Calculated properties

- non-crystalline In–Ga–Zn oxide with [In]:[Ga]:[Zn] = 10:1:1, 11 O atoms (those within 4 Å of the defect) at an O vacancy (charge +2; the missing O was bonded to 2 In and 1 Zn; nearest metals In at 2.4 Å, Zn at 2.5 Å, In at 2.6 Å, In at 3.3 Å and In at 3.6 Å): DFT-r2SCAN (remark: not checked against measurements; a learned potential made the glass; the structure isn't a minimum in HSE06; includes a lasting rearrangement of the glass; without the cell's charged background, about 0.2 eV higher per unit of positive charge) average initial-state O 1s BE shift vs. the same atoms in the defect-free cell 0.07 eV
- InGaZnO4:Sb (R3m, 25% substitution on the Zn site, [Sb] = 3.1×10²¹ cm⁻³), crystal with Ga and Zn in separate layers, ordered array of neutral dopants, lattice fixed at undoped r2SCAN, site symmetry 1, no SOC: DFT-r2SCAN (remark: not checked against measurements; the host is distorted throughout the cell; another form is close in energy, and other methods may prefer it) doped-to-undoped band velocity ratio at the Fermi surface, corrected for supercell band folding 0.83, fraction of spectral weight remaining in the unfolded band at the Fermi surface (FS) 75 %, Sb-projected weight of the band at E_F 7.7 %, percentage contribution of the replaced atom to the undoped band at the Fermi level 1.9 %
- monoclinic ZrO2, Hf–Y complex (Hf_Zr–Y_Zr), charge -1, atom: Hf with 7 O at 2.06 to 2.23 Å, part of the defect: PBEsol ΔSCF on r2SCAN geometries (remark: such values missed their lab check, which had only other elements; the frozen core may make Hf's shifts 10 to 20% too large) Hf 4f binding energy minus that of hafnium substituting for zirconium in charge state 0 -0.17 eV
- GaN, Ge–N complex (Ge_Ga–N_i), lowest-energy structure taken separately for each charge: DD-r2SCAN (remark: not checked against measurements) V_rel (q = 0) 10.8 Å³, dE_f/dε for biaxial strain in the (001) plane, tension positive, q = 0 -235 meV/%, strain sensitivity of the defect formation energy under [100] uniaxial tensile stress, signed minimum over orientations (q = 0) -116 meV/%, highest slope of formation energy vs. tensile strain among defect orientations, uniaxial stress along [100], charge 0 -5 meV/%